DFT results

formula & system & theory & remark & result \\
\hline
(111)-oriented bixbyite In2O3 with a clean surface & reaction In(OCH3)2* + CH3OH(g) → In(OCH3)3* + H* (on O) at a top In atom (originally bonded to 5 O), surface unit cell of 1.78 nm² & HSE06-D3(BJ)//r2SCAN+rVV10 & not checked against measurements; a state may be metastable & reaction energy of the ligand's uptake -0.86 eV \\
MgCl2(10-14) facet & ligand transfer Cl* + H(Me2amd) → Me2amd* + HCl (Me2amd = N,N'-dimethylacetamidinate), which hands Me2amd to a top Mg atom (originally bonded to 5 Cl), surface unit cell of 1.56 nm² & rev-vdW-DF2//r2SCAN+rVV10 & r2SCAN+rVV10 missed its lab check on barriers; a lower path may exist; the product has a lower form; the saddle may be that of another motion & overall barrier (largest rise from any state to a later one, desorption included) 2.31 eV \\
single In adatom on α-cristobalite SiO2(101) with 4.9 F per nm² & no reaction with the surface & GGA-PBEsol & the same calculation in r2SCAN+rVV10 missed its lab check & binding energy against the free atom (positive if bound) 0.17 eV \\
isolated system of one neutral iron atom and one neutral ruthenium atom & head-on impact, CM-frame energies, lowest electronic state obtained & scalar-relativistic PBE0 & not checked against measurements & distance of closest approach (at 1000 eV) 0.599 Å; distance of closest approach (at 3000 eV) 0.4211 Å \\
amorphous Ga2O3 & Ga atom (bonded to 5 O; 3.71 Å from the defect) at interstitial H (charge -1; as a hydroxyl; nearest metals Ga at 2.6 Å, Ga at 2.6 Å, Ga at 2.8 Å, Ga at 2.8 Å and Ga at 2.9 Å) & r²SCAN & such values missed their lab check; a learned potential made the glass; metals trap two of the electrons, and in HSE06 such forms are almost never as stable as charge +1 & quadrupole coupling C_Q of ⁷¹Ga 13.1 MHz; field-gradient asymmetry η 0.40 \\
pristine Ru(0001) & reaction HfI4 → HfI3* + I* at a full inhibitor layer of aniline (bound by aniline → C6H6N* + ½ H2; 1.9 per nm²), less one molecule per cell,, 1.57 nm² surface unit cell & r2SCAN+rVV10 & not checked against measurements; other bonds change too & transition-state energy (relative to the separated reactants) -5.20 eV; activation barrier (from the adsorbed state) 0.07 eV; shift of the transition-state energy by the inhibitor (inhibited less uninhibited surface, each at its best site) 0.38 eV; reaction energy (from the separated reactants to the adsorbed products) -5.32 eV \\
AlMe2Cl adsorbed on fluorinated rutile TiO2(110), with 5.2 terminal F and 5.2 bridging F per nm² & coverage 0.87 per nm², intact & r2SCAN+rVV10 & not checked against measurements; the gap nearly closes, so it's sensitive to the cell and method; depends on the slab's thickness; counts from the monomer, though the vapour can be largely dimers; the surface is metastable, as it has a lower form; at best metastable, as a reacted form is lower in r2SCAN+rVV10 & adsorption energy (negative if bound) -1.16 eV \\
gaseous InH(NMe2)2⁻ & doublet, anion of: bis(dimethylamido)hydridoindium & ωB97X-D3(BJ) & - & zero-point energy 4.514 eV \\